DFT results

Compound, Symmetry, Method, Theoretical band gap E_g [eV]
SnGeSi6O16, "C2, monoclinic", BLYP, 4.07
CaMgF4, "Pmmn, orthorhombic", HSE06, 8.54